First-principles data

With r2SCAN (CP2K, on a learned potential's structure, mesh ang: 28, transmission mesh ang: 130), we obtain for a (10-13) grain boundary in Ru with O in hole 1 and O for its tight atom a RA product of 0.657 fΩ m². With CCSD(T) (PySCF, jul-cc-pV(D+d)Z), we obtain for H3Si-OH bond activation by insertion of GaCl a BE of the complex of 30.49 kJ/mol. Calculations on oxygen on a +1% strained copper (111) surface with a layer of ruthenium just beneath the top atomic layer with the mean of r2SCAN and BEEF-vdW (remark: a layer is far from its own lattice) yield an adsorption energy of atomic oxygen at 1/4 monolayer coverage of -2.29 eV, a differential O adsorption energy from 1/4 to 1/2 ML of -0.14 eV and a ΔE_swap of the top two layers with O adsorbed of -0.55 eV per atom. With HSE06 (VASP, on relaxed structures, arrangements: 3, test path: True), we obtain for Si(001)/SiO2 interface model A at -3.0% strain with C migrating along NH-Si(IV)-NH around site 4 (NH substituted for both O atoms, Si-O-Si angles 126° and 162°) an energy barrier for the hop of 3.66 eV. Calculations on the pristine Σ9(114) Cu GB with LDA (CP2K, unrelaxed, basis: double-ζ polarised, mesh ang: 24, reach ang: 12, transmission mesh ang: 130) yield a RA product of 0.112 fΩ m². With r²SCAN, we obtain for wide model 7 of the a-Ti0.50Si0.50/Si interface with Se_Si in plane 3 (site 5, 4 Si in the first shell) a volume change on adding the dopant of 6.15 Å3, a post-dopant-removal residual energy of 0.00075 eV and an absolute value of the volume change that persists after the dopant is removed of 0.14 Å3. With CCSD(T) (Psi4, jul-cc-pV(D+d)Z), we obtain for HF2Si-OSiF3 a ΔE_rxn (with CF radical) of -1.421 eV. Calculations on O–Si⁴⁺–O hop of S in a-SiO2 (model D, site 128, θ(Si–O–Si) = 150°, 133°) with r2SCAN (CP2K, relaxed) yield a reaction energy of the hop of -1.67 eV. Calculations on a Σ9(114) grain boundary in W with its roomy atom taken out with r2SCAN (our DFT code, on a learned potential's structure, mesh ang: 24) yield a per-defect segregation energy of -3.33 eV. Calculations on a Σ19(331) grain boundary in Cu with C in hole 1 with r2SCAN (VASP, on a learned potential's structure, cutoff ev: 450, mesh ang: 32) yield a per-defect segregation energy of -0.59 eV. Calculations on As for Si in the film (site 2, with 1 Ti, 2 Ge and 2 Si as neighbours) at a contact of amorphous Ti0.50(Si,Ge)0.50 on Si0.5Ge0.5, sample 15 with r2SCAN (our DFT code, unrelaxed) yield a segregation energy relative to the bulk of -0.61 eV and a change in electron barrier height (ΔΦB,n) of -0.280 eV. With r2SCAN (VASP, unrelaxed, k points: 4), we obtain for As for Ge in plane 2 (site 2, with 4 Ge as neighbours) at a contact of amorphous Ti0.50Ge0.50 on Ge, sample 1 a segregation energy relative to the bulk of -0.51 eV and a change in electron barrier height (ΔΦB,n) of -0.260 eV. With r²SCAN, we obtain for a Σ5(310) molybdenum grain boundary with the atom at its most crowded site removed a per-defect segregation energy of -3.01 eV, an EGB of 1.86 J/m2 and a GB expansion eGB of 0.267 Å. Calculations on O* on Pt_ML/Ir(111) after O2 exposure (30 L, T = 200 K) with the mean of r2SCAN and BEEF-vdW yield an adsorption energy of the last-adsorbed oxygen atoms of -0.64 eV and a mean adsorption energy of oxygen of -0.57 eV. With PET-MAD (a learned potential), we obtain for the Si¹⁺–Si¹⁺–O diffusion step of N at the model B Si(111)/SiO2 interface (entry 25, r(Si–Si) = 2.36 Å, θ(Si–O–Si) = 134°) an energy barrier for the hop of 5.48 eV. Calculations on a Σ5(210) grain boundary in Rh with Cl for its roomy atom with LDA (SIESTA, on a learned potential's structure, single-ζ) yield a RA product of 0.634 fΩ m².